Relaxed structures from a DFT study of the aqueous cleavage of the Si-Ge bond of Si(GeH3)2(OH)-GeH3 (a cluster model of SiGe) by HF with H3O⁺; 3 further explicit waters, its parts already together

They can include metastable forms and fragments. Learned potentials proposed many of the starting structures.

The reactants' complex (1 F, 3 Ge, 20 H, 5 O and 1 Si atoms, charge +1, singlet), relaxed in B3LYP-D4 in a continuum of water:
30
pbc="F F F"
O 0.39 1.075 0.375
Si 0.621 -0.436 1.105
Ge 2.979 -0.839 1.137
Ge -0.273 -0.364 3.327
Ge -0.486 -2.139 -0.173
F -1.773 0.887 -2.932
O -3.121 0.604 -1.001
O 2.203 -0.547 -2.908
O -2.03 2.092 0.979
O 0.634 1.327 -2.163
H -0.465 1.532 0.597
H 3.266 -2.128 1.931
H 3.731 0.332 1.803
H 3.55 -1.024 -0.287
H 0.479 0.661 4.202
H -1.765 0.034 3.293
H -0.155 -1.754 3.985
H -2.022 -2.061 -0.011
H -0.16 -2.008 -1.674
H -0.036 -3.536 0.305
H -0.29 1.144 -2.516
H -2.377 0.749 -2.059
H -3.068 -0.318 -0.695
H -2.761 1.156 -0.256
H 2.607 -0.927 -2.109
H 2.95 -0.223 -3.439
H -2.29 1.827 1.878
H -2.176 3.051 0.934
H 1.266 0.58 -2.487
H 0.572 1.254 -1.142

The products' complex (1 F, 3 Ge, 20 H, 5 O and 1 Si atoms, charge +1, singlet), relaxed in B3LYP-D4 in a continuum of water:
30
pbc="F F F"
O 1.18 0.888 -0.661
Si 0.788 2.074 0.421
Ge 1.33 1.276 2.613
Ge -1.434 2.904 0.054
Ge -2.243 -1.163 0.104
F 1.808 3.323 0.115
O 0.986 -2.481 1.901
O -0.196 0.317 -2.858
O 0.418 -2.337 -2.3
O 1.874 -1.601 -0.346
H 0.666 0.777 -1.512
H 2.668 0.511 2.583
H 0.226 0.328 3.118
H 1.449 2.462 3.59
H -2.448 2.078 0.866
H -1.52 4.376 0.504
H -1.801 2.815 -1.44
H -1.012 -0.603 0.827
H -1.979 -2.624 -0.307
H -3.459 -1.109 1.045
H 0.365 -1.818 2.249
H 1.687 -2.542 2.57
H -0.383 -2.792 -1.993
H -2.532 -0.323 -1.151
H 0.088 0.714 -3.698
H -1.133 0.554 -2.762
H 0.112 -1.449 -2.6
H 1.684 -0.609 -0.373
H 1.288 -1.989 -1.109
H 1.526 -1.956 0.551

The reactants' complex (1 F, 3 Ge, 20 H, 5 O and 1 Si atoms, charge +1, singlet), relaxed in B3LYP-D4 in a continuum of water:
30
pbc="F F F"
O -1.927 0.659 -0.77
Si -0.498 -0.351 -0.481
Ge -1.3 -2.532 -1.059
Ge -0.107 -0.061 1.865
Ge 1.1 0.619 -1.977
F 1.72 -2.046 -0.388
O -1.682 3.174 -0.81
O 3.611 -1.328 0.936
O 3.445 1.311 1.463
O -4.152 -0.109 0.154
H -2.846 0.367 -0.381
H -1.039 -3.521 0.091
H -0.606 -3.048 -2.333
H -2.822 -2.468 -1.316
H -1.454 -0.245 2.598
H 0.906 -1.072 2.426
H 0.399 1.369 2.154
H 1.348 -0.322 -3.172
H 2.438 0.885 -1.268
H 0.553 1.961 -2.512
H 2.508 -1.739 0.182
H -1.501 3.535 0.074
H -0.89 3.381 -1.335
H -4.144 -0.13 1.125
H 3.541 -0.36 1.162
H 3.63 -1.797 1.786
H 2.696 1.491 2.055
H 3.186 1.72 0.62
H -4.271 -1.036 -0.117
H -1.841 1.695 -0.772

An intermediate (1 F, 3 Ge, 20 H, 5 O and 1 Si atoms, charge +1, singlet), relaxed in B3LYP-D4 in a continuum of water:
30
pbc="F F F"
O 0.976 -0.992 0.713
Si -0.506 -1.43 -0.066
Ge -0.498 -2.98 -1.906
Ge -2.45 -0.074 0.328
Ge -1.108 -3.13 1.672
F 0.073 -0.171 -1.356
O 0.185 2.297 -1.438
O 2.808 2.343 -1.195
O 1.918 1.309 1.088
O -0.213 2.883 1.096
H 1.174 -1.493 1.519
H -1.236 -2.442 -3.156
H -1.129 -4.349 -1.558
H 0.962 -3.258 -2.344
H -2.762 0.969 -0.773
H -3.711 -0.952 0.506
H -2.285 0.717 1.653
H -2.452 -3.838 1.327
H -0.095 -4.307 1.837
H -1.313 -2.615 3.132
H -0.087 2.618 -0.522
H 3.307 3.176 -1.141
H 0.079 1.273 -1.416
H -1.016 2.518 1.508
H 2.372 1.645 0.257
H 3.299 1.778 -1.815
H 1.129 1.915 1.227
H 1.535 0.354 0.891
H -0.139 3.8 1.41
H 1.182 2.44 -1.48

An intermediate (1 F, 3 Ge, 20 H, 5 O and 1 Si atoms, charge +1, singlet), relaxed in B3LYP-D4 in a continuum of water:
30
pbc="F F F"
O -0.39 -1.886 0.453
Si 0.168 0.149 0.878
Ge -1.64 0.809 -0.551
Ge 2.29 -0.47 -0.046
Ge -0.287 -0.365 3.172
F 0.659 1.837 1.234
O -0.28 -2.444 -2.187
O 1.437 3.364 -0.651
O 1.187 2.048 -2.747
O -2.826 -2.471 1.442
H -0.378 -2.127 -0.513
H -1.376 0.403 -2.02
H -2.965 0.139 -0.124
H -1.848 2.34 -0.525
H 2.187 -0.733 -1.567
H 2.834 -1.759 0.604
H 3.328 0.654 0.159
H -0.023 -1.849 3.498
H 0.595 0.502 4.097
H -1.762 -0.064 3.52
H 2.38 3.579 -0.526
H 0.631 -2.214 -2.435
H -0.821 -1.755 -2.607
H -3.373 -1.702 1.214
H 1.337 2.787 -1.546
H 1.148 2.792 0.129
H 0.246 1.857 -2.905
H 1.608 1.176 -2.657
H -2.779 -2.456 2.411
H -1.288 -2.14 0.798

An intermediate (1 F, 3 Ge, 20 H, 5 O and 1 Si atoms, charge +1, singlet), relaxed in B3LYP-D4 in a continuum of water:
30
pbc="F F F"
O 1.028 -0.367 0.169
Si 0.089 -1.243 1.213
Ge 0.243 -0.216 3.368
Ge 0.491 -3.598 1.022
Ge 1.227 -1.495 -2.797
F -1.476 -1.017 0.698
O -0.898 2.983 0.904
O -1.092 1.388 -2.853
O 1.433 2.1 0.228
O -2.191 1.27 -0.617
H 1.293 1.057 0.212
H 1.706 -0.249 3.847
H -0.638 -0.974 4.377
H -0.23 1.249 3.285
H 2.006 -3.864 1.081
H -0.193 -4.327 2.195
H -0.075 -4.134 -0.305
H 0.204 -0.761 -3.792
H 0.763 -2.965 -3.18
H 2.466 -1.425 -3.789
H 2.11 2.311 0.896
H -1.067 2.842 1.853
H -1.723 1.288 -1.57
H -1.085 3.922 0.734
H 1.165 -0.743 -0.804
H -1.743 1.527 -3.561
H -0.6 0.574 -3.106
H 0.552 2.519 0.525
H -1.739 1.955 -0.028
H -2.03 0.391 -0.205
